Simulation summary

Within derived from the RPA on a second structure type (on r²SCAN's orbitals), NaCl-type GaN is found to have an absolute RPA energy difference from the zinc-blende form of 464 meV per atom.